Computed values

DFT-PBEsol gives calcium aluminum phosphide (CaAl₂P₂) (R3̄m) a volume of 21.0 Å³/atom.
r2SCAN+D3(BJ)-ATM gives In2CF2 (P-3m1) a volume of 13.0 Å³/atom.
DFT-PBEsol predicts that intermetallic Ta₅Nb (P4/mmm) has a volume of 17.7 Å³/atom.
PET-OMAD-S (machine-learned potential) predicts that Zr2SiN (R-3m) has a volume of 15.1 Å³/atom.
SCAN+rVV10 predicts that intermetallic NbPt (Amm2) (-0.5% strain applied along the [001] axis) has a volume of 16.1 Å³/atom.
DFT-r2SCAN gives ScInN2 (I41/amd) (at 7.5 GPa) a volume of 11.7 Å³/atom.
DFT-r2SCAN predicts that Na3AuO (Pm-3m) has a volume of 18.6 Å³/atom.
DFT-r2SCAN predicts that Mo6IrCu (P4/mmm) has a volume of 14.9 Å³/atom.
DFT-PBEsol predicts that KLaTi2O6 (C2/m) has a volume of 16.6 Å³/atom.
r2SCAN+rVV10 gives intermetallic Pd₃In (Pmmn) a volume of 15.8 Å³/atom.
DFT-HSE06 predicts that intermetallic TiCuAl₆ (Fm3̄m) has a volume of 15.3 Å³/atom.
HSE12 predicts that Al₂BiSbO₈ (Immm) has a volume of 10.5 Å³/atom.
r2SCAN+D3(BJ) predicts that magnesium gold gallium selenide (Mg₂AuGaSe₄) (I4̄2m) has a volume of 24.9 Å³/atom.
vdW-DF3-opt2 gives Sn₂GeS₂Se₄ (P3m1) a volume of 23.9 Å³/atom.
DFT-PBEsol gives Pb2HgSnSe4 (P2/m) a volume of 26.4 Å³/atom.
N12 predicts that intermetallic V₃CuAg (Cmcm) has a volume of 13.6 Å³/atom.